Experiment gives CsAgTeS3 (β-KAgTeS3 type) a band gap of 2.4 eV. According to HSE, CsAgTeS₃ [P2₁/c] has a calculated band-gap energy of 2.79 eV.
According to band alignment (HSE06, as a correction to r2SCAN), the (112̄0) magnesium metagermanate surface [R3c] (against: InP) has a barrier height for electron injection from InP (HSE06) of -0.17 eV, a HSE06 VBO for holes coming from InP of 3.42 eV and a lower of the HSE06 electron and hole injection barriers from InP of -0.17 eV.
According to r²SCAN, TaNb₂Re₃ [P3̄m1] has an average volume per atom of 16.2 Å³ per atom.
According to r²SCAN, Co₁₆Al₁₅B [P2/c] has a maximum magnetic moment on an individual atom of 0.73 μ_B, a net magnetization of 0.00 T and a Fermi-level spin polarization magnitude of 0.00 %.
According to GGA-PBEsol, MgRh2Bi [P4/nmm] has a calculated band-gap energy of 0.00 eV.
At the r2SCAN+rVV10 level, Ba2CaCu2Si2 [P-3m1] shows a formation energy per atom of -0.36 eV/atom.
According to HSE, BaPbTi2O6 [I4mm] has a calculated minimum direct band gap of 3.64 eV and a calculated electronic band gap Eg with SOC included of 3.24 eV.
According to r²SCAN, Ba₃GeO₅ [I4/mcm] has a formation energy per atom of -2.74 eV/atom.
According to r²SCAN, La₃WO₆Cl₃ [P6₃/m] has a shear modulus μ of 53 GPa and an E of 134 GPa.
At the r2SCAN+rVV10 level, MnZn₆In₁₆PbSn₈Sb₃₂ [P4̄2m] shows a formation energy per atom of -0.11 eV/atom.
At the r²SCAN level, Sr₃PbAl₂Sb₂O₁₂ [P4̄m2] shows a volumetric mass density of 6.75 g/cc and a crystal binding energy relative to isolated atoms of 5.28 eV/atom.
At the r²SCAN level, the (011) KLi₂P surface [Pmmn] shows a surface energy of 0.41 J/m².
According to r2SCAN+rVV10, GeSi19C20 [P3m1] has a formation energy per atom of -0.29 eV/atom.
According to HSE, Mg₇Zn₈AlOF₃₁ [Cmm2] has a calculated band-gap energy of 5.48 eV.
At the r²SCAN level, FeCo₇ [Fm3̄m] shows a maximum magnetic moment on an individual atom of 2.93 μ_B, a net magnetization of 2.06 T, a Fermi-level spin polarization magnitude of 59 % and an energy of the lowest non-ferromagnetic order relative to the ferromagnetic state of 182 meV per magnetic atom.
At the HSE level, RbNaGe₂O₅ [P2₁/c] shows a calculated band-gap energy of 4.82 eV.
According to r²SCAN, a dilute O solute in Sc3Hf2TiC4 [C2/m] has a solution energy of O on the C site of -6.62 eV, a C-site substitutional solution enthalpy of O at solute saturation of 0.23 eV and a relaxation volume of O on the C site of -4.1 Å^3.
At the r²SCAN level, Rh₂InSn₃ [Fmm2] shows a shear modulus μ of 55 GPa and an E of 143 GPa.
At the r²SCAN level, Co2Pd [I4/mmm] shows a formation energy per atom of 0.05 eV/atom.
According to derived from HSE06, and from the study of self-trapping (r2SCAN, with the carrier's self-interaction removed), with any spin-orbit correction, Ga(OH)₂F [P2₁/c] has a calculated energy gap, corrected for any spin-orbit coupling, minus the depth of the self-trapped hole (STH) state measured from the VBM of 2.20 eV.
According to HSE, Y₈AlSi₂O₁₆(AsO₄) [P1] has a calculated minimum direct band gap of 5.81 eV and a calculated electronic band gap Eg with SOC included of 5.80 eV.
At the r²SCAN level, the (110) Na₂GaAlSe₄ surface [I4̄2m] shows an ionisation energy of 4.35 eV.
At the HSE level, WMoO6 [P-1] shows a calculated minimum direct band gap of 3.03 eV.
At the r²SCAN level, barium arsenate [R3̄m] shows a bulk modulus B of 78 GPa.